First-principles data

formula & symmetry & functional & result \\
\hline
ilmenite-type MnSnO3 & R-3 & DFT (PBE) & density ρ 5.94 g/cm^3; E_hull (compound itself excluded from the hull) 87 meV/atom; cohesive energy per atom 4.77 eV/atom \\
AlRe₅HfLu₂ & C2, #5 & r2SCAN meta-GGA & density ρ 15.59 g/cm^3; cohesive energy per atom 6.67 eV/atom; electronic DOS g(EF) 0.56 per eV per atom \\
CoLi₃F₆ & C2/m, #12 & r²SCAN+U & density ρ 3.09 g/cm^3; E_hull (compound itself excluded from the hull) 11 meV/atom \\
GaRh₂YB & Cmcm, #63 & r2SCAN meta-GGA & density ρ 7.74 g/cm^3; cohesive energy per atom 5.58 eV/atom; electronic DOS g(EF) 0.46 per eV per atom \\